## GaAl5Sb6 (P3m1, no. 156), neutral Sb self-interstitial, relative to the pure elements, supercell of 36 atoms
SCAN results
remark: doubtful: it includes the strain energy of another functional's geometry
energy of formation: 3.23 eV

## zinc-blende CdSe (F-43m), (110) surface, 13.2 Å film
PET-MAD-S 1.6 (machine-learned potential) results
specific surface energy: 0.37 J m-2

## Cd5S2SeTe2 (Cm, no. 8), Br-on-Te substitution (site 2 of 2), on 1 of 6 sublattice sites
r²SCAN+rVV10 results
remark: doubtful: it includes the strain energy of another functional's geometry
energy of substitution: 0.00 eV

## In (Im-3m), (111) surface, 14.3 Å film
PBE results
remark: doubtful
density of states within about 0.2 eV of the Fermi energy: 0.430 states/eV per atom

## KLiTe (P4/nmm, no. 129), ε_biaxial = -1%, strain plane (001)
PBE0@PBE results
calculated largest eigenvalue gap in the neighborhood of the Fermi level: 3.837 eV
calculated occupied-unoccupied gap: 3.837 eV

## elemental silver (R-3m, no. 166), (11-20)-oriented surface, 4.3 Å thick film
LDA (VWN) results
remark: doubtful: it includes the strain energy of another functional's geometry
specific surface energy: 1.37 J m-2
measured: Ag (Fm-3m): mean surface energy 1.14 J/m² (crystal-vapor)

## NbSTe (R3m, no. 160)
LDA results
density of states within about 0.2 eV of the Fermi energy: 1.054 states/eV per atom
mean Fermi speed: 2.093 10⁵ m/s

## Sc3In2N5 (C2/m), (100) surface, 9.2 Å film
r2SCAN results
specific surface energy: 2.61 J m-2

## SiGe (P-3m1), (11-20) surface, 9.9 Å film, hydrogen-capped
HSE06 results
ionisation energy: 4.97 eV

## Sn2S3Te (P3m1, no. 156), neutral vacant S site (site 2 of 3), relative to the pure elements, supercell of 24 atoms
PBE+D3(BJ) results
energy of formation: 1.30 eV

## CuAl3 (P4/mmm, no. 123), Sn-on-Al substitution (next to 12 Al), on 1 of 24 sublattice sites
r²SCAN+SOC results
remark: doubtful: it includes the strain energy of another functional's geometry
energy of substitution: 0.91 eV

## CdZn2S3 (P3m1, no. 156), neutral vacant Zn site (site 1 of 4), relative to the pure elements, supercell of 36 atoms
PBEsol results
remark: doubtful: it includes the strain energy of another functional's geometry
energy of formation: 4.14 eV